First-principles data

According to r²SCAN on r²SCAN+rVV10 geometries, a Hf atom (in C5H5Hf; bonded to 5 C, and to 3 O of the surface) of the adsorbed product of the step O-H* + (O)2Hf(C5H5)(NMe2)* → (O)3Hf(C5H5)* + HNMe2 (earlier: HfCp(NMe2)3 binds at O-H and loses NMe2 as HNMe2, then the grafted group loses NMe2 as HNMe2 to another O-H) on hydroxylated monoclinic HfO₂(1̄11) surface (2.3 terminal OH/nm², 2.3 bridging OH/nm²) (0.76 nm⁻² coverage) (remark: the product may have lower forms) has a Bader charge on Hf in the ground state of 2.40 e, a Bader charge of Hf with the core hole (hole charge included) of 2.46 e and a gain in QTAIM electron population of the adsorbate due to the core hole (exaggerates the charge transfer) of 0.58.